compound	space group	system	method	remark	result
trigonal Pt5Se8Te2	P-3m1, no. 164	neutral missing platinum atom (VPt) (site 2 of 3), 45-atom supercell	TM	-	electronic density of states near the Fermi level (within about 0.4 eV) 0.277 states/eV per atom
tetragonal Sc2PdCu2	P4/mbm, no. 127	niobium at the scandium position (NbSc), substitution level 1/12	AM05	-	electronic density of states near the Fermi level (within about 0.4 eV) 0.787 states/eV per atom
monoclinic Pt3Ag	C2/m, no. 12	neutral silver-on-platinum antisite (AgPt) (next to 3 Ag and 9 Pt), 36-atom supercell	HSE12	-	electronic density of states near the Fermi level (within about 0.4 eV) 0.595 states/eV per atom
CaMg2Rh	Pnma	-	AM05	-	electronic density of states near the Fermi level (within about 0.4 eV) 0.492 states/eV per atom
trigonal LaRhIn	P31m, no. 157	neutral lanthanum-on-indium antisite (LaIn), 27-atom supercell	r2SCAN+SOC	-	electronic density of states near the Fermi level (within about 0.4 eV) 0.690 states/eV per atom
hexagonal ZrCr6Ge6	P6/mmm, no. 191	neutral interstitial carbon atom (C_i), 39-atom supercell	r2SCAN+rVV10	-	electronic density of states near the Fermi level (within about 0.4 eV) 0.715 states/eV per atom
trigonal La2RhPtP2	P3m1, no. 156	neutral rhodium-on-phosphorus antisite (RhP) (next to 3 Rh), 54-atom supercell	r2SCAN	-	electronic density of states near the Fermi level (within about 0.4 eV) 0.443 states/eV per atom
orthorhombic HfRhSi	Pnma, no. 62	-	LDA	-	electronic density of states near the Fermi level (within about 0.4 eV) 0.618 states/eV per atom
tetragonal BaCaMn2O5	P4/mmm, no. 123	-	BEEF-vdW	not the ground state	electronic density of states near the Fermi level (within about 0.4 eV) 0.206 states/eV per atom; spin polarization near the Fermi level 75.34 %; maximum site-projected spin moment 3.579 μB
AlB2-type TiB2	P6/mmm, no. 191	oxygen at the boron position (OB), substitution level 1/16	OFR2	-	electronic density of states near the Fermi level (within about 0.4 eV) 0.257 states/eV per atom
monoclinic Hf2NbSnS8	P2/m, no. 10	-	HSE06+D3(BJ)	-	electronic density of states near the Fermi level (within about 0.4 eV) 0.197 states/eV per atom
rhombohedral Y8GaGe3Te4	R-3m, no. 166	tin at the germanium position (SnGe), substitution level 1/6	PBEsol	-	electronic density of states near the Fermi level (within about 0.4 eV) 0.435 states/eV per atom
orthorhombic Fe2Pt5Ge	Pbam, no. 55	bismuth at the germanium position (BiGe), substitution level 1/4	PBEsol	-	electronic density of states near the Fermi level (within about 0.4 eV) 1.085 states/eV per atom; total spin magnetic moment of the cell 0.002 μB; maximum site-projected spin moment 3.131 μB
In3Te4	R-3m	Au substituting for In (site 2 of 2), 1 in 12	HSE06+D3(BJ)	doubtful	electronic density of states near the Fermi level (within about 0.4 eV) 0.257 states/eV per atom
epsilon-Fe2N-type W2C	-	lead at the tungsten position (PbW), substitution level 1/18	MS-PBEl	-	electronic density of states near the Fermi level (within about 0.4 eV) 0.495 states/eV per atom
orthorhombic VNi	Cmmm, no. 65	-	r2SCAN	-	electronic density of states near the Fermi level (within about 0.4 eV) 0.900 states/eV per atom